Calculated properties

| Compound | Symmetry | Theory | net magnetization [Bohr magnetons per atom] |
|---|---|---|---|
| TaCrNb<sub>2</sub>C<sub>4</sub> | C2/m, No. 12 | DFT (r2SCAN) | 0.2 |